Computed values

Crystal, Symmetry, System, Theory, Remark, Isotropic hyperfine coupling constant of ¹⁷⁷Hf [MHz], Dipolar ¹⁷⁷Hf hyperfine coupling constant T (A∥ = a_iso + 2T) [MHz]
monoclinic HfO2, P21/c, "Sr on Hf's site next to Ti on Hf's site, charge -1, spin 1/2, about C1 symmetry, nucleus: Hf with 7 O at 1.98 to 2.31 Å, 2.2 Å from the atom with the most spin", DD-PBE0 on HSE06 geometries, this charge is never the stable one; the isotropic part lacks core polarization, -19.1, 0.64